First-principles data

Task: estimate the DFT-HSE06 result for a Si atom (bonded to 1 H at 1.50 Å and 3 N at 1.67 to 1.74 Å; bonded to the added H; 1.8 Å into the amorphous Si3N4 from the interface) at an N vacancy with added H (charge 0; 0.3 Å into the amorphous Si3N4 from the interface) in a stack of Si(001)–Si3N4 interface (remark: one small model of the interface; atoms move off their sites).
Answer: IAO atomic charge of silicon in the electronic ground state 1.30 e

Task: estimate the DFT-HSE06 result for an added Si atom (bonded to 4 Si at 2.18 to 2.21 Å; 0.4 Å into the 4H-SiC from the interface at the C face (000-1) of 4H-SiC) at Si on C's site (charge 0; 0.4 Å into the 4H-SiC from the interface at the C face (000-1) of 4H-SiC) in a stack of SiO2 on the polar faces of 4H-SiC (remark: one small model of the interface).
Answer: IAO atomic charge of silicon in the electronic ground state -0.34 e

Q: What does DFT-HSE06 give for a Si atom (bonded to 1 F at 1.61 Å, 2 O at 1.63 Å and 1 Si at 2.32 Å; bonded to the added F; 1.3 Å into the amorphous SiO2 from the interface) at a Si dangling bond (backed by two O and one Si) with added F (charge 0; 1.6 Å into the amorphous SiO2 from the interface) in a stack of Si(111)–SiO2 interface (remark: one small model of the interface)?
A: The IAO atomic charge of silicon in the electronic ground state is 1.52 e.

Task: estimate the DFT-HSE06 result for a Si atom (bonded to 3 O at 1.57 to 1.85 Å and 1 N at 1.79 Å; 2.2 Å from the defect's centre; 0.7 Å into the amorphous SiO2 from the interface) at an O vacancy (charge +2; 1.4 Å into the amorphous SiO2 from the interface) in a stack of SiO2/GaN(1-100) (remark: one small model of the interface).
Answer: IAO atomic charge of silicon in the electronic ground state 1.71 e

Q: What does DFT-HSE06 give for an added Si atom (bonded to 4 O at 1.59 to 1.67 Å; 3.4 Å into the amorphous InGaZnO4 from the interface) at Si on Ga's site with added H (charge +2; 2.6 Å into the amorphous InGaZnO4 from the interface) in a stack of amorphous HfO2 on an amorphous InGaZnO4 substrate (remark: one small model of the interface; includes a wider rearrangement of the stack)?
A: The IAO atomic charge of silicon in the electronic ground state is 1.72 e.

Q: What does DFT-HSE06 give for a Si atom (bonded to 3 O at 1.62 to 1.65 Å and 1 Si at 2.63 Å; 1.4 Å from the defect's centre; 3.3 Å into the amorphous SiO2 from the interface) at an O vacancy (charge 0; 3.0 Å into the amorphous SiO2 from the interface) in a stack of film of SiO2 on (001) Si0.5Ge0.5 fully strained to Si (remark: one small model of the interface; the alloy is an ordered stand-in)?
A: The IAO atomic charge of silicon in the electronic ground state is 1.41 e.

Task: estimate the DFT-HSE06 result for a Si atom (bonded to 3 O at 1.65 to 1.67 Å and 1 Si at 2.38 Å; 1.4 Å from the defect's centre; 1.6 Å into the amorphous SiO2 from the interface) at an O vacancy (charge 0; 0.4 Å into the amorphous SiO2 from the interface) in a stack of SiO2 over Si3N4 (remark: one small model of the interface).
Answer: IAO atomic charge of silicon in the electronic ground state 1.42 e

Task: estimate the DFT-HSE06 result for a Si atom (bonded to 4 O at 1.61 to 1.62 Å; 2.6 Å from the defect's centre; 2.7 Å into the amorphous SiO2 from the Si/SiO2 interface at the channel's lower face) at an O vacancy (charge 0; 2.5 Å into the amorphous SiO2 from the Si/SiO2 interface at the channel's lower face) in a stack of HfO2/SiO2 on Si(001) (remark: one small model of the interface; atoms move off their sites).
Answer: IAO atomic charge of silicon in the electronic ground state 1.83 e

Task: estimate the DFT-HSE06 result for a Si atom (bonded to 3 O at 1.64 to 1.66 Å and 1 Si at 2.48 Å; 1.3 Å from the defect's centre; 4.2 Å into the amorphous Si4O5N2 from the interface) at an O vacancy (charge 0; 4.2 Å into the amorphous Si4O5N2 from the interface) in a stack of Si(001)–Si4O5N2 interface (remark: one small model of the interface).
Answer: IAO atomic charge of silicon in the electronic ground state 1.39 e